Calculated properties

AgZn₂GaSe₄ (No. 121)
functional: r2SCAN
mean electron mass: 0.12 m_e

CaAgBiF₆ (No. 102)
functional: r2SCAN
mean electron mass: 2.30 m_e

Rb₂Ac₂PaSe₆ (No. 12)
functional: r2SCAN+rVV10
mean electron mass: 4.00 m_e

YAgMgTe3 (P21/m)
functional: r2SCAN+rVV10
mean electron mass: 0.33 m_e